{"formula": "NiAgTe", "sg": "F-43m", "xc": "PET-OMat-S (machine-learned potential)", "Voigt–Reuss–Hill shear modulus [GPa]": 18.64, "polycrystalline Young's modulus (Hill) [GPa]": 52.20, "second-order elastic constant C11 [GPa]": 114.0, "second-order elastic constant C12 [GPa]": 74.11, "second-order elastic constant C44 [GPa]": 17.82, "ν_VRH": 0.401}
{"formula": "WNb3Si3Ge", "sg": "Pm", "xc": "PET-OMat-S (machine-learned potential)", "Voigt–Reuss–Hill shear modulus [GPa]": 38.74, "polycrystalline Young's modulus (Hill) [GPa]": 107.6, "ν_VRH": 0.389, "polycrystalline P-wave velocity [km s⁻¹]": 5.205, "transverse elastic wave velocity in the polycrystal [km s⁻¹]": 2.217, "Θ_D (elastic) [K]": 294.2}
{"formula": "Lu5InWO12", "sg": "P1", "xc": "PET-OMAD-S (machine-learned potential)", "Voigt–Reuss–Hill shear modulus [GPa]": 49.89, "polycrystalline Young's modulus (Hill) [GPa]": 131.5, "ν_VRH": 0.318, "polycrystalline P-wave velocity [km s⁻¹]": 4.479, "transverse elastic wave velocity in the polycrystal [km s⁻¹]": 2.314, "Θ_D (elastic) [K]": 329.6}
{"formula": "YScF6", "sg": "Fm-3m", "xc": "SevenNet-0 (machine-learned potential)", "Voigt–Reuss–Hill shear modulus [GPa]": 33.95, "polycrystalline Young's modulus (Hill) [GPa]": 89.79, "second-order elastic constant C11 [GPa]": 211.2, "second-order elastic constant C12 [GPa]": 20.87, "second-order elastic constant C44 [GPa]": 14.09, "ν_VRH": 0.323}
{"formula": "AlInGa2Sb3As", "sg": "Cm", "xc": "MACE-MPA-0 (machine-learned potential)", "Voigt–Reuss–Hill shear modulus [GPa]": 23.75, "polycrystalline Young's modulus (Hill) [GPa]": 61.18, "ν_VRH": 0.288, "empirical Vickers hardness estimate [GPa]": 3.587, "polycrystalline P-wave velocity [km s⁻¹]": 3.972, "transverse elastic wave velocity in the polycrystal [km s⁻¹]": 2.168}
{"formula": "CuPt3Cd8", "sg": "Pm-3m", "xc": "PET-OMAD-S (machine-learned potential)", "Voigt–Reuss–Hill shear modulus [GPa]": 11.68, "polycrystalline Young's modulus (Hill) [GPa]": 33.56, "Γ-point frequency of the computational cell's topmost phonon branch [cm^-1]": 168.7, "alloy formation enthalpy from the Fm-3m parent compounds PtCd2 and CuCd2 [meV atom⁻¹]": 2.102, "ν_VRH": 0.436, "polycrystalline P-wave velocity [km s⁻¹]": 3.172}
{"formula": "Cu2ZrSe3", "sg": "C2/m", "xc": "PBEsol", "Voigt–Reuss–Hill shear modulus [GPa]": 23.76, "polycrystalline Young's modulus (Hill) [GPa]": 62.17, "ν_VRH": 0.308, "polycrystalline P-wave velocity [km s⁻¹]": 3.719, "transverse elastic wave velocity in the polycrystal [km s⁻¹]": 1.958}
{"formula": "GeSi4", "sg": "Imma", "experiment": "Si0.8Ge0.2 (alloy, Fd-3m): Young's modulus = 141 GPa (polycrystal, n-type, spark plasma sintered, nanoindentation), Poisson's ratio = 0.235 (polycrystal, n-type, ball milled and hot pressed), nanoindentation hardness = 13.7 GPa (polycrystal, n-type, ball milled, spark plasma sintered)", "xc": "r2SCAN", "Voigt–Reuss–Hill shear modulus [GPa]": 66.67, "polycrystalline Young's modulus (Hill) [GPa]": 161.2, "ν_VRH": 0.209, "empirical Vickers hardness estimate [GPa]": 10.07, "polycrystalline P-wave velocity [km s⁻¹]": 7.797}
{"formula": "MgZnGe2O6", "sg": "C2/c", "xc": "MACE-MPA-0 (machine-learned potential)", "Voigt–Reuss–Hill shear modulus [GPa]": 40.11, "polycrystalline Young's modulus (Hill) [GPa]": 100.5, "Γ-point frequency of the computational cell's topmost phonon branch [cm^-1]": 795.1, "alloy formation enthalpy from the C2/c parent compounds MgGeO3 and ZnGeO3 [meV atom⁻¹]": -3.046, "ν_VRH": 0.253, "polycrystalline P-wave velocity [km s⁻¹]": 5.159}
{"formula": "WPtRu", "sg": "P4/nmm", "xc": "PET-OMat-S (machine-learned potential)", "Voigt–Reuss–Hill shear modulus [GPa]": 105.2, "polycrystalline Young's modulus (Hill) [GPa]": 277.5, "second-order elastic constant C11 [GPa]": 481.1, "second-order elastic constant C12 [GPa]": 91.30, "second-order elastic constant C13 [GPa]": 194.5, "second-order elastic constant C33 [GPa]": 386.5}
{"formula": "AsSAt", "sg": "P21/m", "xc": "LDA", "Voigt–Reuss–Hill shear modulus [GPa]": 7.60, "polycrystalline Young's modulus (Hill) [GPa]": 20.49, "ν_VRH": 0.348, "polycrystalline P-wave velocity [km s⁻¹]": 2.320, "transverse elastic wave velocity in the polycrystal [km s⁻¹]": 1.119}
{"formula": "RbAlCl6", "sg": "P1", "xc": "PBEsol", "Voigt–Reuss–Hill shear modulus [GPa]": 2.42, "polycrystalline Young's modulus (Hill) [GPa]": 6.28, "Γ-point frequency of the computational cell's topmost phonon branch [cm^-1]": 493.2, "ν_VRH": 0.295, "polycrystalline P-wave velocity [km s⁻¹]": 2.024, "transverse elastic wave velocity in the polycrystal [km s⁻¹]": 1.090}